Simulation summary

According to r2SCAN+rVV10 with HSE06 band edges, strontium replacing silver in tetragonal AgCd₂InS₄ (I-42m, no. 121) (under the most favorable growth conditions for the defect) has a charge-state +1 formation energy (EF at the VB maximum) of 0.17 eV and a charge-state 0 formation energy (EF at the VB maximum) of 1.90 eV.